Computed values

formula  symmetry  functional  gravimetric heat capacity at constant volume (298 K) [J g⁻¹ K⁻¹]
CsSCN  Pnma  r2SCAN+rVV10  0.411